Calculated properties

ordered Ga0.5Al0.5Sb0.875As0.125 (space group R3m, rhombohedral) was studied in DFT (LDA) (remark: doubtful: it includes the strain energy of another functional's geometry), where its ΔH_mix relative to GaAlSb2 (R3m) and GaAlAs2 (R3m) equals 9.156 meV atom⁻¹.